Calculated properties

As measured, CaSi (Cmcm) has a density of 2.32 g/cm³ (orthorhombic). r2SCAN meta-GGA predicts that CrB-type calcium monosilicide has a density ρ of 2.39 g/cc, a cohesion energy of 3.98 eV per atom and a DOS at EF of 0.368 per eV per atom.
r2SCAN meta-GGA predicts that RbBO2 [R-3c] has a calculated Eg^dir of 4.56 eV.
r2SCAN+rVV10 predicts that SnSiS3 (011) [Pnma] has a surface formation energy of 0.20 J/m2.
r2SCAN+rVV10 predicts that Ca3IrC [Immm] has an average volume per atom of 28.6 Å3/atom.
r2SCAN meta-GGA gives a (10-1)-oriented surface of TaP2 (tantalum diphosphide) [C2/m] a surface formation energy of 1.36 J/m2.
RPBE predicts that SrMgGe (101) [Pnma] has an activation barrier Ea for dissociating gaseous NH3 on the surface, calculated with the RPBE functional of 0.34 eV, a RPBE energy barrier for NH3 dissociation from the molecularly adsorbed state of 0.93 eV, a RPBE energy of the NH3 dissociation transition state relative to the gas-phase molecule and clean surface of 0.34 eV, a RPBE molecular adsorption energy of NH3 of -0.59 eV and a RPBE dissociative adsorption energy of NH3 (adjacent fragments) of -0.85 eV.
HSE06 hybrid DFT predicts that Pb3I4Br2 [R-3m] has a calculated bandgap energy of 2.91 eV.
DFT (PBEsol) gives PrFeSi [P4/nmm] a density ρ of 6.64 g/cc and a DOS at EF of 0.90 per eV per atom.
VASP (PBEsol with hybrid band edges) predicts that zinc-doped InAs containing 47 mol% GaAs, with a dopant concentration of 10^19.3 cm⁻³, after growth in 10^−1 bar of hydrogen at 600 °C and anion share 0.85 followed by annealing at 400 °C has a log10 of the free hole concentration p in cm⁻³ of 19.29, an acceptor ionization energy EA of 0.0190 eV, a compensating charge density (log10 of the value in cm⁻³) of 17.6, a base-10 logarithm of the equilibrium solubility in cm⁻³ of 19.61 and a supersaturation (μ − μ_sat) of -0.0899 eV.
r2SCAN+rVV10 predicts that BaUO4 (barium monouranate) [R-3m] has a calculated bandgap energy of 2.16 eV.
DFT (PBE) predicts that LaRu (110) [Pm-3m] has a surface formation energy of 0.84 J/m2.
r2SCAN meta-GGA gives GdNiBC [P4/nmm] a ΔEf of -0.54 eV per atom.